Calculated properties

Crystal, System, Functional, Remark, Passivation reaction energy (negative if exothermic) exchanging atoms with H2 molecules (Fermi level at mid-gap of β-Ga2O3) [eV]
Si on Ga's site with added H near the interface of amorphous Al2O3 on β-Ga2O3(-201), 2.3 Å into the β-Ga2O3 from interface 1, HSE06, one site in one model; its depth differs with its charge; not checked against measurements, -0.99